{"compound": "GaAlAs2 (P-4m2) with Cd on 6.25% of the Ga sites (6.8×10²⁰ cm⁻³)", "system": "ordered alloy, periodic array of neutral dopants, at the undoped r2SCAN lattice, no spin-orbit coupling", "method": "HSE06 on r2SCAN geometries", "remark": "this method missed its lab check", "absorption-edge blueshift of the pristine host in the rigid-band approximation (RBA) at equivalent hole doping [eV]": 0.254, "rigid-band optical mass of the undoped host at the same hole density [m0]": 0.470, "unscreened plasma frequency ħω_p (rigid-band model of the undoped host, same hole density) [eV]": 1.42}
{"compound": "F-43m CdTe host with iodine incorporated at 1.56% of the tellurium lattice positions (2.3×10²⁰ cm⁻³)", "system": "periodic impurity array (q = 0), undoped r2SCAN+rVV10 latt. params., w/o SOC", "method": "TASK on r2SCAN geometries", "remark": "the same calculation in HSE06 missed its lab check", "band-filling shift of the absorption edge for as many electrons in the rigid bands of the dopant-free host [eV]": 0.731, "optical mass m_opt of the unperturbed host bands filled to the same electron concentration [m0]": 0.298, "unscreened plasma energy of the undoped host in the rigid-band approximation at the same electron concentration [eV]": 1.02}
{"compound": "InSb (F-43m) with Zn on 6.25% of the In sites (9.0×10²⁰ cm⁻³)", "system": "periodic array of neutral dopants, at the undoped r2SCAN+rVV10 lattice, no spin-orbit coupling", "method": "TASK on r2SCAN geometries", "remark": "the same calculation in HSE06 missed its lab check", "absorption-edge blueshift of the pristine host in the rigid-band approximation (RBA) at equivalent hole doping [eV]": 0.624, "rigid-band optical mass of the undoped host at the same hole density [m0]": 0.387, "unscreened plasma frequency ħω_p (rigid-band model of the undoped host, same hole density) [eV]": 1.79}
{"compound": "F-43m InSb host with tin incorporated at 6.25% of the indium lattice positions (9.0×10²⁰ cm⁻³)", "system": "periodic impurity array (q = 0), undoped r2SCAN+rVV10 latt. params., w/o SOC", "method": "TASK on r2SCAN geometries", "remark": "the same calculation in HSE06 missed its lab check", "band-filling shift of the absorption edge for as many electrons in the rigid bands of the dopant-free host [eV]": 1.219, "optical mass m_opt of the unperturbed host bands filled to the same electron concentration [m0]": 0.215, "unscreened plasma energy of the undoped host in the rigid-band approximation at the same electron concentration [eV]": 2.40}
{"compound": "GaSb (F-43m) with Ge on 3.12% of the Ga sites (5.5×10²⁰ cm⁻³)", "system": "periodic array of neutral dopants, at the undoped r2SCAN+rVV10 lattice, no spin-orbit coupling", "method": "TASK on r2SCAN geometries", "remark": "the same calculation in HSE06 missed its lab check; the sampled k-points may miss some valleys", "shift of the absorption edge to higher energy in the dopant-free host with the same number of extra electrons in jellium [eV]": 0.597, "optical mass of the pristine host at the same free-electron density with compensating jellium [m0]": 0.175, "unscreened free-carrier plasma energy of the undoped crystal with as many electrons and a uniform neutralising background [eV]": 2.08}
{"compound": "GaN (P63mc) with Hf on 2.78% of the Ga sites (1.2×10²¹ cm⁻³)", "system": "periodic array of neutral dopants, at the undoped r2SCAN lattice, no spin-orbit coupling", "method": "r2SCAN", "remark": "the same calculation in HSE06 missed its lab check", "band-filling shift of the absorption edge for as many electrons in the rigid bands of the dopant-free host [eV]": 1.526, "optical mass m_opt of the unperturbed host bands filled to the same electron concentration [m0]": 0.463, "unscreened plasma energy of the undoped host in the rigid-band approximation at the same electron concentration [eV]": 1.91}
{"compound": "GaSb (F-43m) with S on 6.25% of the Sb sites (1.1×10²¹ cm⁻³)", "system": "periodic array of neutral dopants, at the undoped r2SCAN+rVV10 lattice, no spin-orbit coupling", "method": "LAK on r2SCAN geometries", "remark": "the same calculation in HSE06 missed its lab check", "band-filling shift of the absorption edge for as many electrons in the rigid bands of the dopant-free host [eV]": 0.619, "optical mass m_opt of the unperturbed host bands filled to the same electron concentration [m0]": 0.212, "unscreened plasma energy of the undoped host in the rigid-band approximation at the same electron concentration [eV]": 2.68}
{"compound": "Ia-3 phase of In₂O₃ with niobium incorporated at 1.56% of its indium sites (4.8×10²⁰ dopants per cm³)", "system": "dopants: neutral and periodic, site neighbors: 6 O, lattice: undoped r2SCAN, site symmetry: 2, SOC: off", "method": "TASK on r2SCAN geometries", "remark": "the same calculation in HSE06 missed its lab check", "band-filling shift of the absorption edge for as many electrons in the rigid bands of the dopant-free host [eV]": 1.128, "optical mass m_opt of the unperturbed host bands filled to the same electron concentration [m0]": 0.397, "unscreened plasma energy of the undoped host in the rigid-band approximation at the same electron concentration [eV]": 1.82}
{"compound": "ZnS in the cubic F-43m structure with 6.25% of the S atoms replaced by I (1.6×10²¹ cm⁻³)", "system": "periodically repeated neutral dopants, lattice constants fixed at the undoped r2SCAN values, no SOC", "method": "HSE06 on r2SCAN geometries", "remark": "this method missed its lab check", "band-filling shift of the absorption edge for as many electrons in the rigid bands of the dopant-free host [eV]": 1.367, "optical mass m_opt of the unperturbed host bands filled to the same electron concentration [m0]": 0.489, "unscreened plasma energy of the undoped host in the rigid-band approximation at the same electron concentration [eV]": 2.12}